Simulation summary

[PBEsol] Ta2YLaO8 in P2, point defect W_{Ta} (site 1 of 2), 1 in 4: total spin magnetic moment of the cell = 1 Bohr magnetons, max. atomic spin moment m_s = 0.673 Bohr magnetons
[PBEsol] BiSbTe3, point defect Mn_{Bi} in a sheet, 1 in 4: total spin magnetic moment of the cell = 4 Bohr magnetons, max. atomic spin moment m_s = 3.506 Bohr magnetons